Calculated properties

| crystal | symmetry | system | theory | remark | result |
|---|---|---|---|---|---|
| Pt6Mn5Cu | C2/m | - | MACE-MPA-0 (machine-learned potential) | not the ground state | enthalpy of formation -0.28 eV atom⁻¹ |
| TaPtSe3Te | Cm | +2% (100) biaxial strain, out-of-plane dimension fixed | rev-vdW-DF2 | - | density of states within about 0.2 eV of the Fermi energy 0.583 states/eV per atom; strain energy 7.950 meV per atom; direction-averaged in-plane stress σ_ip (positive for tension) 2.620 GPa |
| PdZn2Al | P6_3/mmc | - | optB86b-vdW | - | density of states within about 0.2 eV of the Fermi energy 0.234 states/eV per atom |
| CuIn4Sb4S | R3m | - | DFT (PBEsol) | - | enthalpy of formation 0.00 eV atom⁻¹ |